Calculated properties

At the PBEsol on r2SCAN+rVV10 geometries level, the 8-formula-unit perovskite BaZrO3 cell containing 1 Zn in place of Zr and 1 vacant O site (lowest arrangement found, stress-free, space group Cm, pseudocubic axes a ≤ b ≤ c) (remark: not checked against measurements; its symmetry isn't settled) shows an average BEC of Zn along a of 2.91 e, a mean zinc dynamical effective charge along the b axis of 2.91 e, a mean Z*cc(Zn) of 1.56 e, an average BEC of O along a of -2.85 e, a mean oxygen dynamical effective charge along the b axis of -2.85 e and a mean Z*cc(O) of -2.77 e.